[HSEsol] Hf2Si (dihafnium silicide) in I4/mcm, No. 140, (001)-plane biaxial strain: +1.2% (remark: without LO-TO splitting): maximum zone-center phonon frequency (no LO-TO splitting) = 353 cm⁻¹